compound, symmetry, system, functional, remark, result
B₂F₈V, No. 12, "neutral point defect Liᵢ, 33-atom simulation cell", BEEF-vdW, -, total spin magnetic moment of the cell 10 μ_B; max. atomic spin moment m_s 3.066 μ_B
Fe3Pt2Ni, C2/m, -, HSE06, -, magnetic moment per atom 1.84 μ_B/atom
Hf₄N₂Zn, No. 11, "neutral point defect Va_Zn, vs. pure elements, 28 atoms/cell", HSE06, doubtful: it includes the strain energy of another functional's geometry, ΔE_f 1.39 eV
Pt₂S₂SeTe, No. 156, "point defect As_Te (site 2 of 2), 1-in-6 replacement", r2SCAN+rVV10, -, DOS within ~0.4 eV of E_F 0.175 states/eV per atom
BeS₂Se₂Zn₃, No. 35, -, vdW-DF2, -, calculated widest band gap in the vicinity of the Fermi level 1.577 eV; calculated E_LUMO − E_HOMO 1.577 eV
LaZr₈(001), No. 139, d_slab = 9.0 Å, PET-OMAD-S (machine-learned potential), -, surface formation energy 1.23 J m⁻²
MgRhZn, I4mm, -, PBEsol, -, DOS within ~0.4 eV of E_F 0.293 states/eV per atom
AuPd₄Pt₃, No. 12, "neutral point defect Pd_Au, vs. pure elements, 32 atoms/cell", PET-OMAD-S (machine-learned potential), -, ΔE_f 0.01 eV